gas-phase dissociative ionization e⁻ + Te(NEt2)(OH) → Te(NEt2)⁺ + OH + 2 e⁻
functional: PBE0-D3(BJ)//ωB97X-D3(BJ)
remark: not checked against measurements; a ground state's spin is unsure
thermochemical onset at 0 K: 9.87 eV

gas-phase dissociative ionization Mn(OH)(Me-amd) + e⁻ → Mn(OH)⁺ + Me-amd + 2 e⁻, Me-amd: N,N'-dimethylacetamidinato
functional: PBE0-D3(BJ)//ωB97X-D3(BJ)
remark: not checked against measurements
thermochemical onset at 0 K: 11.18 eV

gas-phase dissociative ionization e⁻ + GeMe3(dmp) → GeMe3⁺ + dmp + 2 e⁻, dmp: 3-dimethylaminopropyl
functional: r2SCAN-D4//ωB97X-D3(BJ)
remark: not checked against measurements
thermochemical onset at 0 K: 9.39 eV

gas-phase DI process e⁻ + Cr(CO)5(OH2) → 2e⁻ + Cr(CO)5⁺ + H2O
functional: ωB97M-V//ωB97X-D3(BJ)
remark: not checked against measurements; far from the other functionals; a ground state's spin is unsure
thermochemical onset at 0 K: 8.17 eV